DFT results

LDA predicts that orthorhombic SrPbZr2O6 (Pmm2) (in the unit cell of BaPbZr2O6) (remark: doubtful) has a mean nearest-neighbour (NN) spacing of 2.146 Å.
PBE gives orthorhombic ordered Si0.5Ge0.5 (Pmma) (applied [010]–[100] shear of +5.4%) a mean nearest-neighbour (NN) spacing of 2.407 Å, a shortest Ge–X distance (X in the first shell) of 2.426 Å and a maximum distance from Ge to its first-shell neighbors of 2.468 Å.
PBEsol gives rhombohedral SrRu2HfO6 (R32) (in the unit cell of SrAl2HfO6) a mean nearest-neighbour (NN) spacing of 1.958 Å and an average distance from the Ru site to its 6 nearest neighbors of 1.930 Å.
r2SCAN gives orthorhombic ordered Sn0.125Si0.875 (Amm2) (in the unit cell of GeSi7) a mean nearest-neighbour (NN) spacing of 2.333 Å and an average distance from the Sn site to its 4 nearest neighbors of 2.473 Å.
PBEsol gives orthorhombic WSnS4 (Imma) (under biaxial strain of -3% in the (001) plane, other dimensions fixed) a mean nearest-neighbour (NN) spacing of 2.419 Å, a shortest S–X distance (X in the first shell) of 2.367 Å and a maximum distance from S to its first-shell neighbors of 2.606 Å.
PBE predicts that trigonal InBP2 (P3m1) (in the unit cell of GaBP2) has a mean nearest-neighbour (NN) spacing of 2.058 Å and an average distance from the In site to its 4 nearest neighbors of 2.370 Å.
PBEsol gives tetragonal PZT 50/50 (I4mm) (under biaxial strain of -2.4% in the (001) plane, other dimensions fixed) a mean nearest-neighbour (NN) spacing of 2.031 Å, a shortest Ti–X distance (X in the first shell) of 1.832 Å and a maximum distance from Ti to its first-shell neighbors of 2.189 Å.
PBE gives Nb4CN3 (Pm-3m) (on the lattice of Hf4CN3) a mean nearest-neighbour (NN) spacing of 2.281 Å and an average distance from the Nb site to its 6 nearest neighbors of 2.281 Å.
PBEsol predicts that Ba2ZrSnO6 (P4/mmm) (on the lattice of Sr2ZrSnO6) has a mean nearest-neighbour (NN) spacing of 2.212 Å and an average distance from the Ba site to its 12 nearest neighbors of 2.898 Å.
PBE gives hexagonal ScCo3P2 (P6/mmm) (applied [1-100]–[0001] shear of +1.2%) a mean nearest-neighbour (NN) spacing of 2.343 Å, a shortest Sc–X distance (X in the first shell) of 2.893 Å and a maximum distance from Sc to its first-shell neighbors of 3.428 Å.
PBE gives tetragonal KTi2TaO6 (P4mm) (in the unit cell of KSc2TaO6) a mean nearest-neighbour (NN) spacing of 2.010 Å and an average distance from the Ti site to the atoms in its nearest-neighbour shell of 2.038 Å.
PBE+D3(BJ) gives romarchite (tin monoxide) (under biaxial strain of +1.6% in the (001) plane, other dimensions fixed) a mean nearest-neighbour (NN) spacing of 2.260 Å, a shortest O–X distance (X in the first shell) of 2.260 Å and a maximum distance from O to its first-shell neighbors of 2.260 Å.
PBE predicts that β1-NiZn (under biaxial strain of +3% in the (001) plane, other dimensions fixed) has a mean nearest-neighbour (NN) spacing of 2.571 Å, a shortest Ni–X distance (X in the first shell) of 2.571 Å and a maximum distance from Ni to its first-shell neighbors of 2.792 Å.
r2SCAN gives orthorhombic lanthanum monogermanide (Pnma) (in the unit cell of LaSi) a mean nearest-neighbour (NN) spacing of 2.880 Å and an average distance from the Ge site to its 2 nearest neighbors of 2.631 Å.
PBE gives Ti3C2Ge MAX phase (under biaxial strain of +2.4% in the (0001) plane, other dimensions fixed) a mean nearest-neighbour (NN) spacing of 2.253 Å, a shortest C–X distance (X in the first shell) of 2.119 Å and a maximum distance from C to its first-shell neighbors of 2.236 Å.
PBEsol predicts that monoclinic In2GaAlO6 (Cm) (-3% strain along [010], no Poisson relaxation) has a mean nearest-neighbour (NN) spacing of 1.917 Å, a shortest In–X distance (X in the first shell) of 1.978 Å and a maximum distance from In to its first-shell neighbors of 2.300 Å.